Calculated properties

crystal	space group	system	method	remark	result
gas-phase dissociative electron attachment e⁻ + GeCl(NMe2) → GeCl⁻ + NMe2	-	-	PBE0-D3(BJ)//ωB97X-D3(BJ)	not checked against measurements	thermochemical threshold energy at 0 K 1.89 eV
4H-SiC	P63mc	defect pair of a Si vacancy and a F-on-C substitution, 4H polytype, charge +1, spin 1, on the hexagonal site of Si and the quasi-cubic site of C, about Cs symmetry, nucleus: Si with 4 C at 1.83 to 1.91 Å, 1.83 Å from the atom with the most spin, mean of 2 alike, the lower in isotropic coupling's size of 2 such	HSE06	the isotropic part lacks core polarization	principal ²⁹Si hyperfine value (smallest in size) 11.6 MHz; principal ²⁹Si hyperfine value (middle in size) 12.3 MHz; principal ²⁹Si hyperfine value (largest in size) 12.7 MHz
AlSb	F-43m	Tl on Al's site at the intrinsic stacking fault on (111), charge 0	r2SCAN (VASP)	not checked against measurements; no larger than its uncertainty	change in the fault energy per 1% of sites (of the Al sites, estimated for a dilute random solution) 0.0 mJ/m²
interstitial Zn atom in low-density a-SiO2	-	q = +2, midgap Fermi level, mean over the most stable site in each supercell	HSE06 on r2SCAN geometries	not checked against measurements; the glass is a bond-switching model	solution energy (against a free Zn atom) 1.43 eV
hexagonal La2O3	-	Hf-on-La substitution, charge-state-specific ground-state geometry	HSE06	not checked against measurements	transition level above the valence band top at a hydrostatic volume change of -1.5% (+1/-1) 4.898 eV; transition level above the valence band top at a hydrostatic volume change of +1.5% (+1/-1) 4.900 eV; transition level above the valence band top at -2% biaxial strain in the (001) plane (+1/-1) 5.000 eV; transition level above the valence band top at +2% biaxial strain in the (001) plane (+1/-1) 4.701 eV; transition level above the valence band top at -1% strain under uniaxial stress along [100] in the most favourable orientation (+1/-1) 4.867 eV; transition level above the valence band top at +1% strain under uniaxial stress along [100] in the most favourable orientation (+1/-1) 4.848 eV
aqueous-phase Si–N bond scission via acidic hydrolysis with H3O⁺ at the Si(OH)2-NH site of a Si(OH)2NH(SiH2NH) ring cluster representing silicon nitride	-	associative attack at 1 molar etchant, with 3 more water molecules included explicitly	ωB97M-V/SMD//B3LYP-D4	this method missed its lab check	electronic energy of the reactant complex relative to the separated reactants -71.5 kJ/mol; electronic energy of the first transition state relative to the separated reactants (Si-O forms) -58.1 kJ/mol; electronic energy of the first intermediate relative to the separated reactants (adduct) -104.1 kJ/mol; electronic energy of the second intermediate relative to the separated reactants (adduct) -110.7 kJ/mol; electronic energy of the second transition state relative to the separated reactants (Si-N breaks and H transfer) -101.9 kJ/mol; electronic energy of the product complex relative to the separated reactants -190.7 kJ/mol
HCOOH on clean Cu(111)	-	intact molecule, surface coverage 1.14 nm^-2	r2SCAN+rVV10	-	deformation energy of the surface 0.05 eV; deformation energy of the adsorbate 0.07 eV; interaction energy of the deformed adsorbate and surface -0.72 eV; nonlocal dispersion term of the adsorption energy -0.21 eV; zero-point energy change on adsorption 0.01 eV; highest harmonic wavenumber of the adsorbate 3106 cm-1
C at the Σ5 (210)[001] symmetric tilt grain boundary in bcc Mo	-	one solute atom per 0.89 nm²	r²SCAN	only its sign was checked against measurements	Rice-Wang change in the work of separation per solute atom (negative if embrittling) (solute left where the cleavage finds it) 0.10 eV; change in the work of separation per area (solute left where the cleavage finds it) 0.02 J/m²
HfSiO4	I41/amd	Al on Si's site, charge 0, spin 1/2, about Cs symmetry, nucleus: O with 1 Al at 1.82 Å and 2 Hf at 2.20 to 2.35 Å, with the most spin	DD-PBE0 on HSE06 geometries	a lower, rearranged state exists	isotropic ¹⁷O hyperfine coupling a -49.0 MHz; axial ¹⁷O hyperfine coupling b (A∥ = a + 2b) -127 MHz; quadrupole coupling eQVzz/h of ¹⁷O -14.8 MHz; net spin on the atom (in its Voronoi cell) 0.860 electrons
Ru(0001) with 6.0 Cl per nm² on its terrace	-	etch step *RuCl + *Cl → RuCl2(g) (the Ru is an adatom, and takes Cl from the terrace), 1.01 nm² cell	rev-vdW-DF2//r2SCAN+rVV10	not checked against measurements; its electronic state is in doubt	reaction energy (to the adsorbed products, before desorption) 0.09 eV; reaction energy (to the adsorbed product in its lowest form found) -0.45 eV
RhSi	Pnma	Ti-on-Si substitution	LAK + defect scattering theory	not checked against measurements; only the initial slope, as a whole at.% may add far less	residual resistivity in the dilute limit (averaged over directions) 73.2 μΩ cm per at.%
Nb(OH)3⁻ + O dissociation channel of electron attachment to an isolated NbO(OH)3 molecule	-	-	PBE0-D3(BJ)//ωB97X-D3(BJ)	not checked against measurements	thermochemical threshold energy at 0 K 7.37 eV
interstitial O in amorphous InGaZnO4	-	at a site where it rests at charge 0 as a peroxide ion, with O bonded to Ga at 1.91 Å, Ga at 2.08 Å, and O bonded to Zn at 2.00 Å, In at 2.17 Å	HSE06 (relaxed in HSE06)	a learned potential made the glass; not checked against measurements, and a related check on crystals missed; one site in one model; includes a lasting rearrangement of the glass; a lower form of another sort isn't counted	effective correlation energy U -1.14 eV
wurtzite-structure GaN with 16.7% of its cation sites occupied by Gd	-	σ = 0, single SQS configuration, Ga40Gd8N48	r2SCAN+rVV10	-	volume per cation site 24.69 Å³; c/a ratio 1.601; mean internal parameter u 0.3814
CH3NCCH2 on the Sc/Si-terminated ScSi(010) surface (c < a < b setting)	-	-	detailed balance with unit sticking on r2SCAN+rVV10//rev-vdW-DF2	the same calculation in rev-vdW-DF2 missed its lab check on binding energies	log10 of the desorption rate constant in s⁻¹ (200 °C) -12.3; log10 of the desorption rate constant in s⁻¹ (300 °C) -6.9; log10 of the desorption rate constant in s⁻¹ (400 °C) -3.2
a 6-atom Pd cluster on bare AlN(10-10)	-	unreacted with the surface	PBEsol	the same calculation in r2SCAN+rVV10 missed its lab check; a larger cell may hold a lower, longer shape; the program warned about an electronic state	energy of the heaped or upright form less the flat-lying form 0.34 eV